Calculated properties

When RbScGaF7 (Amm2) is calculated with HSE06 (remark: doubtful: it includes the strain energy of another functional's geometry), the ΔH_mix relative to RbSc₂F₇ (Cmmm) and RbGa₂F₇ (Cmmm) is 11.95 meV per atom.